DFT results

1. trigonal K2NaTa3O9 (P-3m1), biaxial ε_∥ = -2.4%, (0001) plane: HSE06 hybrid DFT length of lattice vector a 5.484 angstrom, unit-cell edge length c 7.023 angstrom, theoretical density 7.153 g/cc, average nearest-neighbor distance 2.123 angstrom, minimum first-shell distance around Ta 1.966 angstrom, first-shell Ta bond distance (max.) 1.970 angstrom